According to DFT-PBE, the (110) surface of Ni2CuZn (Fm-3m) (8.1 Å film) has a mean distance to the closest neighbouring atom of 2.460 Å, a slab thickness between the outermost nuclei of 6.483 Å and a shortest interatomic distance d_min of 2.451 Å.

At the DFT-PBE level, the (001) face of anatase-type zirconia (I4_1/amd, tetragonal) (8.1 Å film) shows a mean distance to the closest neighbouring atom of 2.084 Å, a slab thickness between the outermost nuclei of 6.401 Å and a shortest interatomic distance d_min of 2.078 Å.

According to DFT-PBEsol, the (110) face of CdZnTe2 (I-42d, tetragonal) (8.9 Å film) has a mean distance to the closest neighbouring atom of 2.641 Å, a slab thickness between the outermost nuclei of 7.330 Å and a shortest interatomic distance d_min of 2.576 Å.

At the DFT-r2SCAN level, the (001) face of monoclinic silver(II) oxide (5.4 Å film) shows a mean distance to the closest neighbouring atom of 2.058 Å, a slab thickness between the outermost nuclei of 4.123 Å and a shortest interatomic distance d_min of 2.020 Å.

According to DFT-PBE, the (110) face of bcc vanadium (10.6 Å film) has a mean distance to the closest neighbouring atom of 2.517 Å, a slab thickness between the outermost nuclei of 8.219 Å and a shortest interatomic distance d_min of 2.500 Å.

According to DFT-PBEsol, the (11-20) surface of CoNiCu (P3m1) (4.9 Å film) has a mean distance to the closest neighbouring atom of 2.364 Å, a slab thickness between the outermost nuclei of 3.652 Å and a shortest interatomic distance d_min of 2.332 Å.

At the DFT-PBE level, the (11-20) face of Sc2Al (P6_3/mmc, hexagonal) (12.2 Å film) shows a mean distance to the closest neighbouring atom of 2.906 Å, a slab thickness between the outermost nuclei of 10.11 Å and a shortest interatomic distance d_min of 2.788 Å.

At the DFT-PBEsol level, the (100) surface of Cd2Hg3SeTe4 (Imm2) (9.1 Å film) shows a mean distance to the closest neighbouring atom of 2.709 Å, a slab thickness between the outermost nuclei of 7.464 Å and a shortest interatomic distance d_min of 2.596 Å.